First-principles data

Co2Ni, (001) film, approximately 10 Å thick, {100} in cubic notation, with ruthenium replacing the outermost cobalt
functional: PBEsol
WF: 4.99 eV

Fr2PtH2 in I4/mmm, No. 139, substitutional Pd on the Pt site (Pd_Pt), 1 in every 5 substituted
functional: PBEsol
energy of substitution: 0.25 eV

Ta2NbW4 in Cm, No. 8, neutral Nb antisite on the Ta site (Nb_Ta) (14-fold site), supercell of 28 atoms
functional: HSE06
mean density of states in a window of roughly ±0.4 eV centred on EF: 0.559 states/eV per atom

TiHf2NbO8 in Cmmm, No. 65, neutral O vacancy (V_O) (next to 2 Hf and 1 Ti), 24-atom simulation cell, with respect to the elemental phases
functional: r2SCAN+D3(BJ)
remark: doubtful: it includes the strain energy of another functional's geometry
E_form: 7.21 eV